Simulation summary

## CuIn₂S₃Cl (space group R-3m, no. 166)
r²SCAN results
volume: 21.7 Å3/atom

## CuFeRhO₄ (space group C222₁, no. 20)
r2SCAN+U shifted to the HSE06 gap results
a-axis refractive index at 589 nm: 3.82
real part of the refractive index for E ∥ b at 589 nm: 3.83
n (E ∥ c, λ = 589 nm): 4.46

## La₂Cu₃GaGe₄ (space group P-4m2, no. 115)
r²SCAN results
mean atoms-in-molecules (AIM) charge on La: 1.53 e
mean atoms-in-molecules (AIM) charge on Cu: -0.25 e
mean atoms-in-molecules (AIM) charge on Ga: 0.08 e
mean atoms-in-molecules (AIM) charge on Ge: -0.59 e

## RbLaNb₆Cl₁₈ (space group R3, no. 146)
r2SCAN+rVV10 results
convex hull distance ΔE_hull: 0.0 meV per atom
cohesive energy: 4.53 eV per atom
calculated density: 3.63 g/cm^3

## Fr₂KYF₆ (space group Fm-3m, no. 225)
r2SCAN shifted to the HSE06 gap + spin-orbit coupling results
RI (long-wavelength limit): 1.51
electronic contribution to the dielectric constant: 2.29
index of refraction at 589 nm: 1.52
Abbe number (νd): 82
lowest photon energy with direct absorption coefficient α_dir ≥ 1 μm⁻¹: 8.27 eV
calculated onset–gap separation (E_onset − E_gap): 0.04 eV

## NiRhZnGa (space group Pmmm, no. 47)
r²SCAN results
Ni 3d electron count per atom (filled states): 9.0
DOS-weighted average of E − EF over occupied Ni 3d states: -1.81 eV
Rh 4d electron count per atom (filled states): 8.6
DOS-weighted average of E − EF over occupied Rh 4d states: -2.89 eV
Zn 3d electron count per atom (filled states): 10
DOS-weighted average of E − EF over occupied Zn 3d states: -7.50 eV

## YbCd(OH)2Cl2 (space group P3m1)
r2SCAN+rVV10 results
saturation magnetization: 0.017 T
spin polarization at the Fermi level: -90 %

## MgCuAgAu (space group P4/nmm, no. 129)
r²SCAN results
unscreened Drude plasma energy: 7.56 eV
quasi-static Q_LSPR (−ε1/ε2) at 633 nm: 3.6
solar absorptance of an opaque sample: 18 %
visible light transmission (VLT) through a 10 nm film: 52 %
hyperbolic spectral bandwidth Δ(ħω): 0.00 eV
avg. Im ε_inter for λ from 800 to 2500 nm: 29